Simulation summary

amorphous 53.2SnO₂·15.6In₂O₃·31.2ZrO₂ was studied in r2SCAN with HSE06's shift (remark: a learned potential made the glass), where its real part of the refractive index at 633 nm equals 2.095. Within r2SCAN with HSE06's shift, a-(SnO₂)₀.₄₆₉(ZnO)₀.₃₈₉(In₂O₃)₀.₁₄₃ (remark: a learned potential made the glass) is found to have a real part of the refractive index at 633 nm of 2.108. amorphous 36.1Ga₂O₃·63.9ZnO was studied in r2SCAN with HSE06's shift (remark: a learned potential made the glass), where its real part of the refractive index at 633 nm equals 1.933. amorphous Si59N25H16 at 2.550 g/cm³ was studied in r2SCAN with HSE06's shift (remark: a learned potential made the glass; this method failed a lab check: refractive index), where its real part of the refractive index at 633 nm equals 3.302. Within r2SCAN with HSE06's shift, a-Si₅₄N₄₆ (at.%, density 2.725 g/cm³) (remark: a learned potential made the glass; this method failed a lab check: refractive index) is found to have a real part of the refractive index at 633 nm of 2.559. Within r2SCAN with HSE06's shift, amorphous Zn41In38Sn21 oxide (remark: a learned potential made the glass) is found to have a real part of the refractive index at 633 nm of 2.119. Within r2SCAN with HSE06's shift, amorphous 66.7SiO₂·23.3Al₂O₃·10La₂O₃ (remark: a learned potential made the glass) is found to have a real part of the refractive index at 633 nm of 1.650. a-(ZnO)₀.₆₆₇(SnO₂)₀.₂₇₅(In₂O₃)₀.₀₅₈ was studied in r2SCAN with HSE06's shift (remark: a learned potential made the glass), where its real part of the refractive index at 633 nm equals 2.093.